First-principles data

When LaFeSi2 in #166 is calculated with PBEsol+DMFT, the calculated band gap E_g is 0.0 eV.
We ran HSE on the (10-10) surface plane of Rb2LiCrBr6 in #164 (12.6 Å film) and found that its maximum local spin moment is 3.029 Bohr magnetons.
We ran mBEEF on a neutral cesium vacancy in CsTe2O6 in #227 (36-atom cell, from the pure elements) (remark: doubtful: it includes the strain energy of another functional's geometry) and found that its formation enthalpy is 4.0 eV.
We ran GGA-PBEsol on Ca substituting for Ta (12-fold site) in Ta3B2 in P4/mbm (1 in 18) and found that its electronic density of states near the Fermi level (within about 0.4 eV) is 0.356 states/eV per atom.
When the (001) surface plane of CuPSe in #62 (8.0 Å film) is calculated with HSE, the calculated band gap E_g is 0.0 eV.
When a sheet of Mo4S5Se2Te in #6 (3 layers) is calculated with HISS (remark: doubtful), the harmonic average of the effective mass of holes over crystal directions is 0.514 mₑ.
When Sc5Al3Ir4Co2Ni2 in #6 is calculated with SevenNet-0 (machine-learned potential), the cell volume per atom is 15 Å^3/atom.
When Pt2Pd2Sn in #12 is calculated with DFT-LDA, the electronic density of states near the Fermi level (within about 0.2 eV) is 0.623 states/eV per atom.
We ran GGA-PBEsol on a nitrogen substitutional on oxygen in Sr3AlO in #221 (1 in 8) and found that its electronic density of states near the Fermi level (within about 0.4 eV) is 0.716 states/eV per atom.
We ran MGGAC on a lead substitutional on antimony in Ti4CSb2P in #164 (1 in 8) and found that its electronic density of states near the Fermi level (within about 0.4 eV) is 0.591 states/eV per atom.
When the (11-20) surface plane of BaIr2PdGa4 in #166 (6.4 Å film) is calculated with GGA-PBEsol, the specific surface energy is 1.2 J/m2.
When Sr substituting for Ba in BaV3O8 in P21/m (1 in 4) is calculated with HSE (remark: doubtful), the calculated widest DOS gap near the Fermi level E_F is 2.783 eV.